At the DFT-r2SCAN level, the (310) surface of MnIn3 in P42/mnm shows a WF of 4.1 eV. According to the RPA on formation and cohesion (on r2SCAN's orbitals), HfPdAs (hafnium palladium arsenide) in P-62m, #189 has a RPA cohesive energy of 5.06 eV per atom.